{"formula": "TiV2", "case": "(10-10) film, about 13 Å thick, with Nb for the outermost V", "xc": "HSE", "mean density of states in a window of roughly ±0.2 eV centred on E_F [states/eV per atom]": 1.053}
{"formula": "intermetallic TiPtCoCu", "sg": "P21/m", "xc": "HSE", "calculated VBM–CBM gap [eV]": 0.0}
{"formula": "CsPSSe2", "sg": "Immm", "xc": "r²SCAN", "harmonic average of the effective mass of holes over crystal directions [m_0]": 1.005}
{"formula": "distrontium cuprate", "sg": "Immm", "case": "vanadium incorporated on the Sr sublattice, 1 in 10", "xc": "HSE", "remark": "doubtful: the cells may be in different spin or electronic states, so their differences needn't come from the stated change", "mean density of states in a window of roughly ±0.4 eV centred on E_F [states/eV per atom]": 0.015}
{"formula": "InGa2AlAs4 (indium gallium aluminum arsenide)", "sg": "I-4", "xc": "r²SCAN", "average volume per atom [Å³ per atom]": 24}
{"formula": "intermetallic ZrTiMnRu", "sg": "F-43m", "xc": "r²SCAN", "remark": "doubtful", "magnetic moment [μB/atom]": 0.2}
{"formula": "CaAg2Se2 (calcium silver selenide)", "sg": "P-3m1", "case": "Sr incorporated on the Ca sublattice, 1 in 6", "xc": "HSE", "remark": "doubtful: it includes the strain energy of another functional's geometry", "energy of substitution [eV]": -0.1}
{"formula": "Ti2V6C4As3P", "sg": "Cm", "xc": "GGA-PBEsol", "formation energy per atom [eV atom⁻¹]": -0.8}
{"formula": "intermetallic Fe3Co2Pd(110) surface", "sg": "P4/mmm", "case": "3.8 Å film", "xc": "SevenNet-0 (machine-learned potential)", "surface energy [J m⁻²]": 1.6}
{"formula": "YIr2P2 (yttrium iridium phosphide)", "sg": "P4/nmm", "case": "(100) surface, 6.1 Å film", "xc": "HSE", "mean density of states in a window of roughly ±0.2 eV centred on E_F [states/eV per atom]": 0.288}
{"formula": "BeSiSb2(110) surface", "sg": "I-42d", "case": "10.2 Å film", "xc": "TASK", "calculated VBM–CBM gap [eV]": 0.4}
{"formula": "calcium nitride hydride", "sg": "R-3m", "xc": "GGA-PBEsol", "calculated largest energy gap near the Fermi level [eV]": 1.957, "calculated gap between the highest occupied and lowest unoccupied levels [eV]": 1.957}
{"formula": "SrRu2GeAs", "sg": "I4mm", "case": "(100) surface, 8.5 Å film", "xc": "HSE", "mean density of states in a window of roughly ±0.2 eV centred on E_F [states/eV per atom]": 0.477}
{"formula": "KCaAs (potassium calcium arsenide)", "sg": "P4/nmm", "case": "(100) surface, 7.6 Å film", "xc": "DFT-LDA", "valence band maximum below the vacuum level [eV]": 3.7}
{"formula": "Hf4Ta2Al3C3 (hafnium tantalum aluminum carbide)", "sg": "C2/c", "xc": "GGA-PBEsol", "mean density of states in a window of roughly ±0.4 eV centred on E_F [states/eV per atom]": 0.325}
{"formula": "KNaZn3O4 (potassium sodium zinc oxide)", "sg": "Cm", "xc": "LAK", "calculated largest energy gap near the Fermi level [eV]": 1.847, "calculated gap between the highest occupied and lowest unoccupied levels [eV]": 1.847}
{"formula": "intermetallic HfRhCoGa", "sg": "F-43m", "xc": "MACE-MPA-0 (machine-learned potential)", "v_L (polycrystal) [km s⁻¹]": 4.863, "isotropic aggregate V_S [km s⁻¹]": 2.232, "Debye temperature from elastic constants [K]": 306.4}
{"formula": "CeRhPb", "sg": "P-62m", "case": "(10-10) surface, 6.5 Å film", "xc": "GGA-PBEsol", "mean density of states in a window of roughly ±0.2 eV centred on E_F [states/eV per atom]": 2.552, "spin polarisation near the Fermi level [%]": 69.94, "max. atomic spin moment m_s [Bohr magnetons]": 0.647}
{"formula": "ThSi2-type yttrium disilicide", "case": "Ta incorporated on the Y sublattice, 1 in 10", "xc": "PBEsol+U", "mean density of states in a window of roughly ±0.4 eV centred on E_F [states/eV per atom]": 0.431}
{"formula": "PdZnF6 (palladium zinc fluoride)", "sg": "R-3", "case": "(11-20) surface, 10.0 Å film", "xc": "r²SCAN", "calculated VBM–CBM gap [eV]": 1.2}
{"formula": "KGaPo2(101) surface", "sg": "I4/mcm", "case": "8.2 Å film", "xc": "GGA-PBEsol", "conduction band minimum below the vacuum level [eV]": 3.4}
{"formula": "Sc2CoAs (scandium cobalt arsenide)", "sg": "Amm2", "xc": "N12", "mean density of states in a window of roughly ±0.4 eV centred on E_F [states/eV per atom]": 0.748}
{"formula": "Pd3ZnO6 (palladium zinc oxide)", "sg": "Cmmm", "case": "neutral Pd vacancy (4-fold site), 40-atom cell, from the pure elements", "xc": "r²SCAN", "defect formation energy [eV]": 3.9}
{"formula": "TaW2MoS8 (tantalum tungsten molybdenum sulfide)", "sg": "Cm", "xc": "GFN1-xTB (tight binding)", "mean density of states in a window of roughly ±0.4 eV centred on E_F [states/eV per atom]": 0.353}